At the r2SCAN ΔSCF on r2SCAN+rVV10 geometries level, a surface Ir atom (bonded to 9 Ir, and to I of the adsorbate; 1.2 Å below the adsorbate-free surface's top heavy atom) beside intact adsorbed SiH2I2 on (2×2)-O_fcc/Ir(111) at θ_O = 0.25 (surface coverage 0.98 nm⁻²) (remark: its lab check passed, but had no case like this; at best metastable, as a reacted form is lower) shows an Ir 4f7/2 binding energy (referenced to the Fermi level, calibrated to one measured line) of 60.40 eV, an Ir 4f7/2 core-level shift with respect to the substrate line of -0.41 eV, an initial-state Ir 4f7/2 chemical shift referenced to the substrate signal of -0.52 eV and a final-state relaxation term in BE(Ir 4f7/2) − BE(substrate Ir 4f7/2) of 0.11 eV.